Calculations on Al1 As2 Ga1 (space group P3m1) (pressurized to 4 GPa) with PBEsol yield a lattice constant a of 3.944 Å, a lattice constant c of 6.495 Å, a density of 4.680 g/cm³, a mean distance to the nearest neighbour of 2.419 Å, a shortest distance from Ga to its first shell of neighbours of 2.424 Å and a longest distance from Ga to its first shell of neighbours of 2.430 Å.
With GFN1-xTB (tight binding), we obtain for wurtzite InN ((0001) biaxial strain, ε = -2.4%) an energy relative to the unstrained cell of 8.563 meV/atom and a mean in-plane stress, positive in tension of -3.362 GPa.